DFT results

Q: What does r²SCAN give for monoclinic Cs₂RbK₃Br₆ (space group C2/m, No. 12)?
A: The r²SCAN bandgap excluding SOC is 4.99 eV.

Task: estimate the r²SCAN result for C13H18N2O7 (space group P1).
Answer: r²SCAN bandgap excluding SOC 3.99 eV